Simulation summary

At the HSE06 level, magnesia (uniaxial strain ε = +0.75% along [111]) shows a calculated direct band gap of 6.548 eV. As measured, unstrained MgO (Fm-3m) has a band gap of 7.77 eV.

According to PET-OMAD-S (machine-learned potential), Ti₂Ru (space group I4/mmm) has a heat of formation of -0.5 eV/atom.

At the EAM (force field) level, AgCu2Pt (space group P-6m2) shows an elastic constant C44 of 23.95 GPa, a νH of 0.353, a polycrystalline longitudinal sound velocity of 3.461 km/s, a S-wave velocity of the polycrystalline material of 1.649 km/s and a θD from elastic constants of 229.7 K.

According to HSE06, GaAl3 (space group Cmmm) has a density of electronic states g(E) within roughly 0.2 eV on either side of the Fermi level of 0.362 states/eV per atom.

At the PET-OMat-S (machine-learned potential) level, Ga3Al2AsSb4 (space group Imm2) (-1.5% uniaxial strain along [010]) shows a lowest optical phonon frequency at Γ (imaginary shown as negative) of 45.15 cm^-1.

According to RPA@r²SCAN, AgMg₂BO₄ (space group I-42m) has a heat of formation of -2.3 eV/atom.

At the LDA level, Zr₂Ti₂CN (space group Cmmm) shows a density of electronic states g(E) within roughly 0.4 eV on either side of the Fermi level of 0.617 states/eV per atom.

According to PBEsol, Pd₉CdIn₂ (space group P-3m1) has a polycrystalline longitudinal sound velocity of 4.416 km/s, a S-wave velocity of the polycrystalline material of 1.874 km/s and a θD from elastic constants of 252.4 K.

According to PET-OMat-S+D3(BJ) (machine-learned potential), LiTaOsGe (space group F-43m) has a compression modulus of 199 GPa.

At the LDA level, Al4Se3S3 (space group Cm) (remark: doubtful) shows an electron band mass of 0.40 m₀.

According to SevenNet-l3i5 (machine-learned potential), SrRh₂B₂N (space group I4/mmm) (pressure: 2.5 GPa) has a lowest optical phonon frequency at Γ (imaginary shown as negative) of 110.2 cm^-1.

At the r2SCAN level, YSc₅AlN₇ (space group R3m) (uniaxial strain ∥ [1-100]: -3%, transverse dimensions constant) shows a mean NN distance of 2.187 Å, a min. Al–1NN distance of 2.074 Å and a largest Al–ligand distance in the first coordination shell of 2.155 Å.